When InGaAsP [Cm, no. 8] ((010) biaxial strain, ε = -2%) is calculated with WC, the V/N is 23.9 A^3/atom.